NbVSn2O8 [Immm]; LAK (remark: doubtful: it includes the strain energy of another functional's geometry); formation energy: -2.43 eV atom⁻¹
monoclinic Na₄B₂O₅ [C2/c]; LDA (remark: doubtful: it includes the strain energy of another functional's geometry); formation energy: -2.39 eV atom⁻¹
Cr3CoS4Br4, sheet; GGA-PBEsol (remark: doubtful: it includes the strain energy of another functional's geometry); formation energy: -0.70 eV atom⁻¹
InGa2Al3Sb6 [P31m]; GGA-PBE; formation energy: -0.14 eV atom⁻¹
SnSi2 [P3m1]; GGA-PBE (remark: doubtful: it includes the strain energy of another functional's geometry); formation energy: 0.17 eV atom⁻¹
Sr2HfSnO6 [I4/m]; LDA; formation energy: -3.35 eV atom⁻¹
trigonal Mg₃S₂Se [P31m]; PET-MAD-S 1.6 (machine-learned potential); formation energy: -1.61 eV atom⁻¹
orthorhombic ZrSe₂ [Pca2₁]; SevenNet-l3i5 (machine-learned potential); formation energy: -1.19 eV atom⁻¹
monoclinic YScTaNbO₈ [C2]; WC (remark: doubtful: it includes the strain energy of another functional's geometry); formation energy: -3.22 eV atom⁻¹
monoclinic Sc₂AlIn₃N₆ [C2/m]; PET-MAD-S 1.6 (machine-learned potential); formation energy: -0.88 eV atom⁻¹
ellisite (Tl₃AsS₃) [R3m]; PW91 (remark: doubtful: it includes the strain energy of another functional's geometry); formation energy: -0.31 eV atom⁻¹
In5GaTe2Se4, sheet; AM05; formation energy: -0.45 eV atom⁻¹